Simulation summary

DFT-PBEsol gives In2SnTe2S3 in #1 (remark: doubtful: the cell and its end members may not have kept one structure) an excess enthalpy over a mechanical mixture of P1 In2SnS5 and P1 In2SnTe5 of 26.01 meV/atom.